Computed values

crystal, system, functional, ZPVE [eV]
gaseous Cr(CO)4(NMe3), name: tetracarbonyl(trimethylamine)chromium, ωB97X-D3(BJ), 4.306